First-principles data

Ba₂SrSi₆N₂O₁₂ (P3); r²SCAN+rVV10; computed E_gap: 5.22 eV
CdZnSSe (Cm), neutral Se antisite on the Cd site (site 1 of 3), 36-atom cell, from the pure elements; PBE+D3 (remark: doubtful: it includes the strain energy of another functional's geometry); ΔEf: 2.77 eV